Simulation summary

ordered Mg0.75Hg0.25S in Cmmm, #65, neutral S monovacancy (V_S) (next to 1 Hg and 5 Mg), 32-atom cell / MS0 / computed largest gap near EF: 1.198 eV / computed energy gap between occupied and unoccupied states: 1.198 eV
TaRhAl2 in P4/mmm, #123, (110) slab, 4.1 Å film / PET-MAD-S 1.6 (machine-learned potential) / surface energy γ: 2.06 J m⁻²
Ti4InSiC2 in P-6m2, #187, (11-20) slab, 6.1 Å film / r²SCAN / avg. NN distance rNN: 2.184 angstrom / film thickness (nucleus to nucleus): 4.617 angstrom / shortest interatomic contact: 1.974 angstrom
Rh2B in Pnma, (010) surface, 7.5 Å film / HSE (remark: doubtful: it includes the strain energy of another functional's geometry) / surface energy γ: 1.99 J m⁻²
α-sodium vanadium trioxide in C2/c, #15, (110) slab, 13.8 Å film / SOGGA (remark: doubtful: it includes the strain energy of another functional's geometry) / surface energy γ: 0.29 J m⁻²
Ti7AgC8 in Fmmm, close pair / HSEsol (remark: doubtful: it includes the strain energy of another functional's geometry) / pair interaction energy E_int (negative values indicate attraction): -0.037 eV
SrGa2Si2 in P-3m1 / GGA-PBEsol / lowest optical-branch frequency at the BZ center (negative for an imaginary mode): 33.02 cm⁻¹
LaSc5Rh4 in P4/mmm, #123, (110) slab, 9.1 Å film / optB88-vdW / work function Φ: 3.86 eV
RuInSn in P4/mbm, #127 / MACE-MPA-0 (machine-learned potential) / ΔEf: -0.10 eV atom⁻¹
Mg2B in P-3m1, #164, (11-20) slab, 9.4 Å film / HSE / work function Φ: 3.80 eV
SrPdTe in P6_3/mmc, #194, neutral Pd monovacancy (V_Pd), 24-atom cell, from the pure elements / OFR2 (remark: doubtful: it includes the strain energy of another functional's geometry) / E_f: 0.07 eV
Mg3Pb12Te2S10Se3 in P1, #1, far pair / HSE / minimum distance between the two tellurium atoms: 7.742 angstrom
tetragonal lead(II) titanate, Pt replacing Ti (Pt_Ti), 1 in 6 / DFT-LDA (remark: doubtful: it includes the strain energy of another functional's geometry) / substitution energy: 8.11 eV
Sr2MgS3 in P-3m1, #164, (10-10) slab, 14.0 Å film / HISS / EA: 2.35 eV
Sc2Ga8Al in P4/mmm, #123, neutral antisite Al on the Ga sublattice (Al_Ga) (site 3 of 3), 44-atom cell / r²SCAN / average outward displacement of the defect's nearest neighbors: 0.002 angstrom / largest host-atom relaxation distance: 0.149 angstrom
CaCu2GaGe in Imm2 / HSE (remark: doubtful: it includes the strain energy of another functional's geometry) / ΔEf: -0.32 eV atom⁻¹
CsKPdH2 in I4mm, (110) surface, 9.0 Å film / DFT-LDA / ionization potential (IP): 3.21 eV
FeNi5P in P4/mmm, neutral Ni vacancy (11-fold site), 28-atom cell, from the pure elements / MACE-MPA-0 (machine-learned potential) / E_f: 1.36 eV
AgAlO2 in Pna21, Ca substituting for Ag, 1 in 8 / DFT-LDA (remark: doubtful: it includes the strain energy of another functional's geometry) / substitution energy: -5.03 eV
Nb3VGa2C2 in P3m1, #156, Ge replacing Ga (Ge_Ga) (next to 6 Ga, 3 Nb and 3 V), 1 in 8 / GGA-PBEsol / substitution energy: -0.07 eV
K3Na2I5 in Immm, (100) surface, 9.5 Å film / HSE12s / computed band gap: 4.28 eV
MnPt3O6 in Cmmm, #65 / GGA-PBEsol (remark: not the ground state; doubtful: the moment doesn't fit the electron count, so bands are partly filled on this k-mesh) / density of states within about 0.4 eV of the Fermi energy: 0.250 states/eV per atom / spin polarisation of the electronic states near the Fermi level: 2.20 % / highest spin moment of any atom: 4.192 μB
Sn2Ge2RuP4 in P1, #1 / PET-OMat-S (machine-learned potential) / polycrystalline shear wave velocity: 3.095 km s⁻¹ / θD from the mean sound velocity: 373.2 K
Cs2TlRuF6 in Fm-3m, #225, (110) slab, 6.5 Å film / GGA-PBEsol / net spin moment: 0.10 μB/atom
Bi2SbTe in R-3m, #166, (11-20) slab, 11.5 Å film / GGA-PBEsol (remark: doubtful) / density of states within about 0.2 eV of the Fermi energy: 0.247 states/eV per atom
Ti4C2O in C2/m, (001) surface, 4.6 Å film / HSE (remark: doubtful: it includes the strain energy of another functional's geometry) / surface energy γ: 2.25 J m⁻²
Sn3TeSe8, Bi replacing Se (Bi_Se) (next to 3 Sn) in a sheet, 1 in 24 / r²SCAN (remark: doubtful) / work function Φ: 5.85 eV
Mo3S5Se in P3m1 / r2SCAN+rVV10 / cell parameter a: 3.196 angstrom / c: 18.74 angstrom
PdWP2 in P6_3/mmc, #194, (11-20) slab, 8.5 Å film / GGA-PBEsol / density of states within about 0.2 eV of the Fermi energy: 0.463 states/eV per atom
Ta10IrPd in P-1, #2 / SevenNet-0 (machine-learned potential) / K0: 205 GPa
ScTiGe4 in Amm2, #38, (010) slab, 7.5 Å film / r²SCAN / density of states within about 0.2 eV of the Fermi energy: 0.620 states/eV per atom
Sc2BiSbS4 in C2, #5 / PET-OMAD-S (machine-learned potential) / K0: 63 GPa